First-principles data

Compound & Space group & System & Method & Remark & Result \\
\hline
rhombohedral Rh-Cu compound Rh$_4$Cu(10-11) surface & No. 166 & 9.2 Å thick & HSE12s & - & vacuum work function 4.7 eV \\
LiBC & P63/mmc & (11-20) surface, 6.9 Å film & vdW-DF-cx & - & electron affinity χ 3.5 eV \\
tetragonal BaAuIn$_2$Si (barium gold indium silicide) & No. 107 & (100) surface, 9.2 Å thick & HSE06 & doubtful: it includes the strain energy of another functional's geometry & surface energy per unit area 0.7 J m⁻² \\
monoclinic ZnCN$_2$ (zinc carbodiimide) & No. 5 & Ge on the N site (GeN), substituted fraction x = 1/16 & LDA & - & total spin moment m$_s$ of the cell 1 μB; largest local magnetic moment (spin contribution) 0.463 μB \\
monoclinic ordered PbS$_{0.5}$Se$_{0.5}$ & No. 6 & Cl on the S site (ClS) (site 2 of 3), substituted fraction x = 1/6 & PET-OMat-S (machine-learned potential) & - & energy of substitution -0.7 eV \\
orthorhombic ordered K$_2$LiAs$_{0.5}$Sb$_{0.5}$ & No. 38 & - & PET-OMat-S (machine-learned potential) & - & arithmetic mean of the Voigt and Reuss shear moduli 9.17 GPa; Hill-averaged Young's modulus 22.88 GPa; largest normal-mode wavenumber at the simulation cell's Brillouin-zone center 457.2 1/cm; Poisson's ratio from the Hill-averaged bulk and shear moduli 0.248; isotropic aggregate V$_P$ 3.477 km/s; aggregate shear-wave velocity V$_S$ 2.013 km/s \\
RhCu5Al6 & Cmmm & (010) surface, 18.9 Å film & HISS & - & vacuum work function 4.8 eV \\
hexagonal Zr-Ir-Ga compound Zr$_3$IrGa$_5$(10-10) surface & No. 189 & 17.2 Å thick & BEEF-vdW & - & vacuum work function 3.8 eV \\
monoclinic ordered Sn$_{0.4}$Ge$_{0.6}$S$_{0.4}$Se$_{0.6}$(010) surface & No. 8 & 7.9 Å thick & HSE06 & - & IP 5.0 eV \\
SmZn2Al2 & I4/mmm & - & PBEsol & not the ground state & DOS within ~0.4 eV of E$_F$ 1.848 states/eV per atom; electron spin polarization in an energy window around E$_F$ 80.20 %; largest local magnetic moment (spin contribution) 5.572 μB \\
orthorhombic YNbN$_2$O(010) surface & No. 26 & 6.2 Å thick & HISS & - & electron affinity χ 3.4 eV \\
Mg6ZnAl & P-6m2 & - & SG4 & - & DOS within ~0.4 eV of E$_F$ 0.381 states/eV per atom \\